DFT results

According to PBE0-D3(BJ) on r2SCAN+rVV10 geometries, one N2 molecule in organosilicate glass (SiCOH) with two methyl groups to three Si (modelled as Si27C18O45H54) (at one cell's lowest site, centred 2.66 Å from the nearest atom of the undisturbed glass, closest contact N to H 2.67 Å) (remark: not checked against measurements; the glass is a bond-switching model) has a solution energy (from the free gas, negative if bound) of -0.16 eV.
According to a mean-field microkinetic model on RPBE//rev-vdW-DF2 (worse than guessing on published processes), thermal Rh ALD on Rh(111) using sequential pulses of Rh(EtCp)(chd), O2 and CH3OH (doses: 10 Pa for 2 s then 100 Pa for 10 s then 100 Pa for 10 s, with 5 s purges, chd: 1,3-cyclohexadiene) (remark: this model missed its lab check; the model has no sink for the precursor's carbon, so any that stays limits growth; etching; that may be false, as this functional puts deposition too far uphill; the outcome rests on a by-product's vapour pressure, which is very unsure; etching may be this functional's error) has a net Rh growth per cycle (400 °C) of -1.5 atoms/nm².